Computed values

Task: estimate the r²SCAN result for orthorhombic In2Ga4AlP7 in Imm2 (uniaxial [100] strain of +1%).
Answer: unit-cell parameter a 3.979 Å, unit-cell edge length b 3.942 Å, lattice parameter c 39.08 Å, D_calc 4.076 g/cm^3, mean nearest-neighbor separation 2.410 Å and smallest first-neighbour distance of gallium 2.381 Å